DFT results

Within r2SCAN+rVV10, one F atom on suspended graphene containing a double vacancy with its 4 rim C atoms replaced by N (remark: not checked against measurements; roughly relaxed, and needn't be a minimum or a saddle) is found to have a total energy referenced to the isolated atom, held at the widest channel's constriction of 1.12 eV.
one N atom on suspended monolayer hexagonal BN with a single B vacancy, its 3 rim atoms substituted with O was studied in r2SCAN+rVV10 (remark: r2SCAN+rVV10 missed the one such barrier measured; the highest hop lies on one face, not in the crossing; the top is a crossing of two spin states, not a saddle; changing places with one of the sheet's atoms may be far easier), where its TS energy for crossing the sheet (free-atom reference) equals 0.87 eV, its energy of the penetration transition state referenced to ½ N2 equals 5.64 eV and its energy relative to an adatom on the pristine sheet, at the transition state for passing through equals 1.05 eV.